Formula  Space group  Case  Method  Computed minimum vertical band gap [eV]
ordered Ge1.5Si1.5N4  Pm  -2.25% uniaxial strain along [010]  HSE06@PBE  4.928
Ba2SbTaO6  Fm-3m  at 2.5 GPa  HSEsol  2.470